SevenNet-0+D3(BJ) (machine-learned potential) gives tetragonal CsKH2Cl4 (I422, no. 97) (remark: without LO-TO splitting) a top optical phonon of 809 cm-1.